a mean-field microkinetic model on RPBE//rev-vdW-DF2 (worse than guessing on published processes) run on CoSi2 growth on the Si-terminated CoSi2(111) surface by thermal ALD with sequential pulses of Co(iPr-MeAMD)2 and then SiH4, doses: 10 Pa for 2 s then 100 Pa for 10 s, with 5 s purges, iPr-amd: N,N'-diisopropylacetamidinate (remark: this model missed its lab check; growth from the precursor alone may be false; the precursor already loosens a ligand as it lands; the model has no sink for the precursor's carbon, so any that stays limits growth; the precursor may be bound too weakly, as this method favours another spin; saturation is unsure, as dense layers rebuild the surface; no growth of CoSi2; that may be false, as this functional puts deposition too far uphill) finished: net Co loading per cycle at T = 200 °C = 0.00 atoms/nm², net Si loading per cycle at T = 200 °C = 0.00 atoms/nm², net Co loading per cycle at T = 300 °C = 0.00 atoms/nm², net Si loading per cycle at T = 300 °C = 0.00 atoms/nm², net Co loading per cycle at T = 400 °C = 0.00 atoms/nm², net Si loading per cycle at T = 400 °C = 0.00 atoms/nm²
a mean-field microkinetic model on optB88-vdW//rev-vdW-DF2 (worse than guessing on published processes) run on thermal ALD of CoSi on Co/Si-terminated CoSi(100) from CoCl2, then SiH4, doses: 10 Pa for 2 s then 100 Pa for 10 s, with 5 s purges (remark: this model missed its lab check; growth from the precursor alone may be false; some by-products' volatility is assumed; self-limited growth, off the film's composition) finished: net Co loading per cycle at T = 200 °C = 12 atoms/nm², net Si loading per cycle at T = 200 °C = 23 atoms/nm²